When a free-standing 2D crystal of chromium sulfur bromide (CrSBr) (Pmmn) (number of layers: 2) is calculated with LDA, the E_vac − E_VBM is 5.72 eV.